Computed values

Within r²SCAN+rVV10, orthorhombic LiCaN (Pnma, #62) is found to have a magnetic moment of 0.00 μ_B/atom.
hexagonal AcAu₄Zn₆ (P6̄m2, #187) was studied in r²SCAN, where its magnetic moment equals 0.00 μ_B/atom.